DFT results

crystal	space group	case	functional	remark	result	experiment
AuBi₃	R3̄m, No. 166	-	r2SCAN+rVV10	-	modulus of rigidity 21 GPa; Young's modulus 57 GPa	-
AgSnTe₂(201)	P4/mmm, No. 123	-	r2SCAN+rVV10	perhaps lowered by a distortion	surface energy σ 0.47 J/m^2	-
CdGa₅O₈	F4̄3m, No. 216	-	DFT (r2SCAN)	-	difference in %R between polarizations (λ = 633 nm) 0 points; redness minus yellowness (a* − b*) 23.9	-
GeTe₂Y₃	Immm, No. 71	-	r2SCAN+rVV10	-	volume 28.0 Å³/atom	-
LaNi₄Pt(110)	Cmmm, No. 65	-	DFT (r2SCAN)	-	surface energy σ 1.91 J/m^2	-
CoGeS(001)	Pbca, No. 61	without spin polarization	DFT (r2SCAN)	-	surface energy σ 0.80 J/m^2	-
Ag₂GeHgSe₄	I4̄, No. 82	-	r2SCAN+rVV10	-	magnetic moment 0.00 μB per atom	-
Co₂Fe₅	R3̄m, No. 166	-	DFT (r2SCAN)	-	mass per unit volume 8.19 g/cm^3; E_compound − E_competing phases -2 meV atom⁻¹; cohesive energy per atom 4.83 eV per atom; D(EF) 0.29 per eV per atom	-
Pd12Cu6Sb	R-3	-	r2SCAN+rVV10	-	hyperbolic window width ΔE 0.00 eV; C*ab 5; color coordinate L* 82; CIELAB red–green component 0.00; color coordinate b* 5; minimum plasma energy over polarizations 3.63 eV	-
hexagonal lanthanum(III) oxide	-	-	hybrid DFT (HSE06)	-	ΔEf -3.51 eV per atom	formation enthalpy -1793.7 kJ/mol (A-type hexagonal)
AgClHgTe	Pbam, No. 55	-	phonons at Γ and the response to a field (r2SCAN+rVV10)	-	zero-frequency dielectric constant ε(0) given to AMSET 14.6; effective polar-optical-phonon (POP) energy 13 meV	-
As₄BeGe₂Mg	I4̄, No. 82	-	B3LYP	-	high-frequency relative permittivity 10.68; lowest Γ-point optical vibrational wavenumber 96 1/cm; highest phonon frequency at Γ with the non-analytical term correction 466 1/cm	-
CdLiSe₃Tl	Cm, No. 8	-	PBEsol, with the gap widened to HSE06's	-	ε∞ (scissor-corrected to the HSE06 gap) 6.9; static relative permittivity εr with the bandgap opened to match HSE06 11.5	-
Ru₂Si₂Th	I4/mmm, No. 139	-	DFT (r2SCAN)	-	volume 17.3 Å³/atom	-
K2InSb	Pbcm	(110) surface	DFT (r2SCAN)	-	ionization potential 2.36 eV	-
In₃RbS₅	P2/m, No. 10	-	r2SCAN+rVV10	-	mass per unit volume 4.44 g/cm^3; E_compound − E_competing phases -7 meV atom⁻¹; cohesive energy per atom 3.66 eV per atom	-
Cd₆O₈Sn	Fm3̄m, No. 225	-	r2SCAN with the gap of HSE06, with independent particles	-	imaginary refractive index k of the film at 365 nm 0.31; 365 nm refractive index (RI) of the film 2.42	-
PtSiSr(412)	P2₁3, No. 198	-	DFT (r2SCAN)	-	surface energy σ 1.21 J/m^2	-
AlGa₃N₄	Cm, No. 8	-	DFT (r2SCAN)	-	volume 11.2 Å³/atom	-
FeNi₄	I4/m, No. 87	-	DFT (r2SCAN)	-	TDDFT absorption depth at 30.4 nm 15.5 nm; TDDFT absorption depth at 58.4 nm 8.0 nm; R(30.4 nm) from TDDFT 1.24 %; R(58.4 nm) from TDDFT 9.6 %	-
potassium metatitanate	Cmcm, No. 63	-	phonons at Γ and the response to a field (r2SCAN+U)	-	zero-frequency dielectric constant ε(0) given to AMSET 13.7; effective polar-optical-phonon (POP) energy 40 meV	-
Cr₂Mg₃O₇	Cmc2₁, No. 36	-	Boltzmann equation in r2SCAN+U	-	relative contribution of phonon coherences to the lattice thermal conductivity at 300 K (BTE, r2SCAN+U) 17.57 %; r2SCAN+U BTE mode-averaged phonon linewidth normalized by frequency at 300 K 2.20 %	-
Bi₅Ir₂O₁₂	C2/m, No. 12	-	r2SCAN+rVV10	the magnetic order is undecided	magnetic moment 0.00 μB per atom	-
FeP₄Si₄	P1, No. 1	-	r2SCAN+rVV10	-	ΔEf -0.28 eV per atom	-